First-principles data

Within r²SCAN, Zr [P63/mmc, #194] (in shear on (10-10) along [-12-10], other stresses relaxed) is found to have a lowest vibrational frequency of a small supercell strained 7.9% in shear (rigid translations removed, imaginary shown as negative) of 0.98 THz. Within DD-r2SCAN, a vacancy of Ga next to interstitial H in β-Ga2O3 [C2/m] (on the Ga site with 4 O neighbours at a mean 1.84 Å, net spin 1 μB at charge +1 and 2 μB at charge 0, in a metastable form at charge +1) (remark: may be a broken-symmetry spin state; one charge is never the lowest (negative U); the spin is unsure; the host also self-traps holes; such barriers missed their lab check, and real ones can be far lower) is found to have a hole capture barrier from Marcus theory (initial charge state 0) of 0.02 eV. Within TASK on r2SCAN geometries, cubic BN (F-43m) containing 1.3×10²¹ cm⁻³ substitutional Zn on B sites (1.56% site fraction) (periodic array of neutral dopants, at the undoped r2SCAN lattice, no spin-orbit coupling) (remark: not checked against measurements; its carriers are neither clearly free nor bound; the valence band edge is ill-defined) is found to have a shift of the lowest minority-spin VBM-derived level upon doping of -0.277 eV, a spectral weight of the lowest-lying minority-spin level derived from the valence-band edge of 54 %, a shift of the second-lowest minority-spin VBM-derived level upon doping of 0.434 eV and a 2nd-lowest E_v sublevel spectral weight (minority spin) of 43 %. Within r2SCAN on r2SCAN+rVV10 geometries, the reaction Ge-Ge + H2S → Ge-SH + H-Ge of one molecule with one Ge-Ge bond in amorphous GeSe network (at the bond with the lowest transition state found) (remark: barely checked against measurements; a learned potential made the glass; probably about 0.2 eV too low, to judge by coupled cluster on molecules) is found to have an activation energy E_a from the lowest-energy pre-reaction state at the bond of 0.50 eV. Within r²SCAN, an In atom (bonded to 5 O; 3.92 Å from the defect) at interstitial H (charge -1; as a hydroxyl; nearest metals In at 2.6 Å, Zn at 2.6 Å, In at 2.7 Å, Ga at 2.8 Å and Ga at 3.0 Å) in amorphous In-Ga-Zn oxide (In:Ga:Zn = 3:2:1) (remark: not checked against measurements; a learned potential made the glass; it may ionize in a larger cell; metals trap two of the electrons, and in HSE06 such forms are almost never as stable as charge +1; without the cell's charged background, about 0.2 eV higher per unit of positive charge; with the core hole its sign may differ) is found to have an initial-state indium 1s core-electron binding energy minus its mean value in the film without defects of 0.76 eV and an In 1s binding energy shift in the initial-state approximation, relative to the same atom without the defect of -0.07 eV. Within r2SCAN on HSE06 geometries, interstitial H neighboring Mg on a lattice site (H_i–Mg_C) in diamond (C) (charge 0, spin 1/2, about Cs symmetry, nucleus: H with 1 C at 1.04 Å and 1 Mg at 1.56 Å, part of the defect, 2.41 Å from the atom with the most spin) is found to have an isotropic ¹H HFCC a_iso of -0.87 MHz, a T(¹H) (A∥ = A_iso + 2T) of -3.23 MHz and a spin density integrated over the atom's Voronoi cell of 0.011 electrons. the reaction Zr(CH3C(CH2)CH3)Cp2Cl* → ZrCp2Cl* + CH3C(CH2)CH3* on Al-terminated D023-ZrAl3(110) was studied in RPBE//rev-vdW-DF2 (remark: this method puts whole depositions too far uphill), where its ΔE of reaction with adsorbates at infinite separation equals -0.65 eV. Within PBEsol ΔSCF on r2SCAN+rVV10 geometries, a surface Pt atom (bonded to 9 Pt, and to F of the adsorbate; 0.1 Å above the adsorbate-free surface's top heavy atom) beside adsorbed atomic F on clean Pt(111) (coverage 0.94 per nm²) (remark: its lab check passed, but had no case like this) is found to have a BE(Pt 4f7/2) relative to the Fermi edge with single-line experimental calibration of 71.43 eV and a Pt 4f7/2 binding energy shift relative to the substrate peak of 0.37 eV.